First-principles data

| Crystal | Space group | Functional | Remark | E_form [eV atom⁻¹] |
|---|---|---|---|---|
| MgZr6Sn | No. 187 | LDA | doubtful: it includes the strain energy of another functional's geometry | -0.22 |
| Zr3B4 | No. 71 | HSE06 | - | -0.91 |
| HfHgSe2 | No. 156 | RPA@r2SCAN | - | -1.07 |
| ZrTaNb | P3m1 | HSE06 | doubtful: it includes the strain energy of another functional's geometry | 0.12 |
| InGaAlSbP4 | Pm | optPBE-vdW | - | -0.17 |
| Zr4V2CN5 | No. 156 | PET-OMAD-S (machine-learned potential) | - | -1.39 |
| Na2LiSb | No. 194 | PET-MAD-S 1.6+D3(BJ) (machine-learned potential) | - | -0.66 |
| HgZnTe2 | No. 160 | HSE06 | - | -0.43 |
| Nb2Pd | No. 129 | HSE06 | - | -0.30 |
| TlSiTe3 | No. 162 | rVV10 | - | -0.05 |
| HfZrPt4Ni2 | No. 139 | LDA | - | -0.95 |
| Zr8Co2FeNi | No. 89 | r2SCAN | - | -0.15 |
| Tl2Se3 | C2/c | r2SCAN | - | -0.10 |
| Mn2NiPt9 | No. 164 | PET-OMat-S (machine-learned potential) | - | -0.26 |
| Mg2LaTaSe6 | R-3 | PET-OMat-S (machine-learned potential) | - | -1.12 |
| SrPt2Zn3 | No. 191 | r2SCAN | - | -0.66 |